compound & symmetry & method & heat of formation [eV/atom] \\
\hline
InGe₂ & Cmcm, #63 & DFT-r2SCAN & 0.02 \\